Compound & Space group & System & Functional & RPA adsorption energy of CH3 [eV] \\
\hline
CdSnSbAs & Cc & (010) surface, sites: 1 & RPA, on RPBE's structures & 0.51 \\
cobalt iron silicide Co2FeSi & Fm-3m & (110)-oriented surface, sites: 1 & RPA, on RPBE's structures & 0.48 \\